DFT results

aqueous [TeOF(OH)2]⁻ (seesaw, singlet) was studied in ωB97M-V/SMD//B3LYP-D4 with no outer waters, where its HOMO energy level (E$_{HOMO}$) equals -9.718 eV, its LUMO eigenvalue (state may have diffuse character) equals 0.735 eV, its ΔE$_{solv}$ (continuum model) equals -306.4 kJ mol⁻¹ and its dipole moment about the center of mass equals 6.74 D.

Within r²SCAN on HSE06 geometries, manganese incorporated on the gallium sublattice ($\mathrm{Mn_{Ga}}$) in zinc blende gallium arsenide (charge -1, spin 5/2, about Td symmetry, nucleus: As with 4 Ga at 2.45 to 2.46 Å, 10.13 Å from the atom with the most spin, mean of 12 alike) (remark: the isotropic part lacks core polarization; in a test radical the isotropic part was over 25% off the all-electron value) is found to have a Fermi contact hyperfine constant of ⁷⁵As of 1.23 MHz and a ⁷⁵As dipolar hyperfine coupling A$_{dip}$ (A∥ = A$_{iso}$ + 2A_dip) of 0.10 MHz.

the tetragonal (P42/nmc) phase of ZrO$_{2}$ doped with Na on 6.25% of cation sites, with 4.69% of the O sites vacant for charge compensation (no applied stress, one SQS realization with cell contents Zr$_{30}$Na$_{2}$O$_{61}$) was studied in DFT (PBEsol) (remark: not checked against measurements), where its average high-frequency dielectric constant ε$_{∞}$ equals 5.35.

the reaction Sc(cyclo[C(CH2)CHCHCHCH])(MeCp)2* → Sc(MeCp)2* + cyclo[C(CH2)CHCHCHCH]* on Al/Sc-terminated Al3Sc(111) was studied in RPBE//rev-vdW-DF2 (remark: a bond is so stretched that an adsorbate may be little more than its pieces; an adsorbate's ring lies on the surface, and has nearly left its metal; the surface itself rearranges), where its intrinsic activation energy of the surface step, from the adsorbed reactant equals 0.12 eV.

Within optB88-vdW on rev-vdW-DF2 geometries, an ordered monolayer of the carboxylic acid C5H10O2 (R-COOH → RCOO* + H*, R = butyl, H* on a surface anion) on bare tetragonal SrTiO3(001), SrO-ended (surface density 4.95 molecules per nm², 3 in each cell) (remark: not checked against measurements) is found to have an energy of reaction per attached molecule starting from the unfunctionalised substrate and the gas (negative if downhill) of -2.50 eV.

A C atom (bonded to 3 Si at 1.79 to 1.80 Å; 2.3 Å from the defect's centre; 1.0 Å into the 4H-SiC from the interface at the Si face (0001) of 4H-SiC) at a Si vacancy with added 3 H (charge -1; 3.4 Å into the 4H-SiC from the interface at the Si face (0001) of 4H-SiC) in a stack of SiO2 on the polar faces of 4H-SiC was studied in hybrid DFT (HSE06) (remark: one small model of the interface), where its carbon partial atomic charge (IAO scheme, ground state) equals -1.24 e.

Within rev-vdW-DF2, the band of the symmetric C-H stretch of CH3 bonded to N (mixed with the symmetric C-H stretch of CH2 bonded to N and Ru; one mode per cell) at the reacting site after the step NMe2* → MeN=CH2* + H* (earlier: NMe2 is adsorbed alone) on bare Ru(0001) (1.0 nm² cell) (remark: such values missed their lab check in r2SCAN+rVV10; the product may have lower forms) is found to have a harmonic vibrational frequency of 2859 cm^-1.

The reaction O-Ta(NMe2)4* + OH → O-Ta(NMe2)3(NMeCH2)* + H2O (hydrogen abstraction by a radical; following O-H* + Ta(NMe2)5 → O-Ta(NMe2)4* + HNMe2; the grafted Ta is bonded to one O of the surface) on (101) surface of α-cristobalite SiO$_{2}$ with 4.9 Q³ silanols per nm² (in-plane supercell area of 1.63 nm²) was studied in HSE06-D3(BJ)//r²SCAN+rVV10 (remark: not checked against measurements; no saddle was found), where its overall barrier for reaction and desorption, taken as the largest uphill energy difference from any earlier to any later state equals 0.23 eV.

Within HSE06 ΔSCF on r²SCAN+rVV10 geometries, a C atom (bonded to 3 H and C; 2.3 Å above the adsorbate-free surface's top heavy atom) of intact adsorbed SiH2(NEt2)2 on bare β-Si3N4(0001) (coverage 0.67 per nm²) (remark: its lab check passed, but had no case like this; the surface is metastable, as it has a lower form; partly dissociated, with a bond stretched by over 18%; at best metastable, as a reacted form is lower) is found to have a C 1s binding energy (referenced to the vacuum level of the adsorbate-free surface, calibrated to one measured line) of 289.92 eV.

a shorted capacitor of polar (Pca21) Hf0.5Zr0.5O2 (111) between Ir(111) electrodes (6 cation planes thick, ordered alloy, fcc Ir strained to fit the film, abrupt single-domain model, polarization counted from cubic fluorite, with 1/2 O removed for each outermost cation at its top interface, polarized toward the top interface) was studied in r²SCAN+rVV10 (remark: not checked against measurements), where its zero-field P$_{z}$ of the mid-film structure (cubic fluorite reference) equals 31.4 μC cm⁻², its electric displacement at the centre of the film equals 31.1 μC cm⁻², its out-of-plane strain at the film center relative to bulk with the same in-plane lattice parameters equals 0.0 % and its mean bulk cation–anion polar displacement along the out-of-plane direction equals 0.17 Å.

The reaction O(g) → O(surface) on O-covered Ir(111) at a coverage of 1.3 O atoms/nm², starting from the clean surface (surface area of 0.76 nm² per cell) was studied in RPBE//r²SCAN+rVV10 (remark: r2SCAN+rVV10 missed its lab check), where its ΔE$_{r}$ averaged over coverage from 0 to this value equals -4.36 eV.

Within DFT (r2SCAN), an O atom (bonded to 1 In, 1 Ga and 2 Zn; 3.02 Å from the defect) at interstitial H (charge +1; as a hydroxyl; nearest metals In at 2.6 Å, Zn at 2.7 Å, In at 2.8 Å, Zn at 2.9 Å and In at 3.0 Å) in amorphous indium gallium zinc oxide with an atomic ratio of In:Ga:Zn = 1:2:1 (remark: such values missed their lab check; a learned potential made the glass) is found to have a ¹⁷O C_Q of 3.47 MHz and a quadrupole asymmetry parameter η of 0.27.